Within MACE-MPA-0+D3(BJ) (machine-learned potential), Ag2CdGeSe3Te (Cm) (+1% uniaxial strain along [100]) is found to have a strain-induced change in total energy of 0.269 meV/atom and a uniaxial stress (tension positive) of 0.317 GPa. Mg2Hf2SbAs (Cmcm) (-0.5% biaxial strain in the (001) plane) was studied in r²SCAN, where its V/N equals 21.4 Å3/atom. Within mBEEF, tetragonal Ba2OsN2 (I4/mmm) is found to have a V/N of 23.0 Å3/atom. triclinic C8H10N14O4 (P-1) ((001) biaxial strain, ε = +2%) was studied in rVV10 (remark: doubtful), where its me* equals 4.48 m0. Within SevenNet-0 (machine-learned potential), cubic SrGeF6 (strontium hexafluorogermanate) (Fm-3m) is found to have a Voigt–Reuss–Hill shear modulus of 20.03 GPa, an E_Hill of 53.15 GPa, an elastic tensor component C11 of 129.7 GPa, an elastic tensor component C12 of 11.82 GPa, an elastic tensor component C44 of 7.73 GPa and a Poisson's ratio (Hill) of 0.327. W2PtAl3 (R-3m) (on the lattice of Ta2PtAl3) was studied in WC, where its calculated bandgap energy equals 0.00 eV. Within optPBE-vdW, monoclinic LaAu2InO4 (C2/m) is found to have a me* of 0.43 m0. Within PBEsol, tetragonal PbZn4Te5 (I-4m2) is found to have a hole conductivity effective mass (directional harmonic mean) of 0.262 m0. Within r2SCAN+rVV10, monoclinic Pb2H4O2SSe (Pc) is found to have a V/N of 16.9 Å3/atom. Within PET-OMAD-S (machine-learned potential), MgAuSb (F-43m) (+2% biaxial strain in the (001) plane, other dimensions held) is found to have a strain-induced change in total energy of 7.705 meV/atom and a mean biaxial stress (tension positive) of 2.653 GPa. Within PBEsol, tetragonal Sr2OTe (P4/nmm) is found to have a V/N of 26.5 Å3/atom. FeSi-type cobalt monosilicide (-1% strain applied along the [111] axis) was studied in r²SCAN, where its lattice parameter along the a axis equals 4.377 Å, its theoretical density equals 6.896 g/cm3, its mean nearest-neighbour (NN) spacing equals 2.291 Å, its shortest center-to-vertex distance in the Si coordination polyhedron equals 2.275 Å, its longest Si–neighbour distance in the first coordination sphere equals 2.723 Å and its mean transverse strain ε_trans equals 0.271 %. As measured, unstrained CoSi (B20, P213) has a density of 6.5 g/cm³. As measured, unstrained CoSi (cP8, P213) has a = 4.45 Å.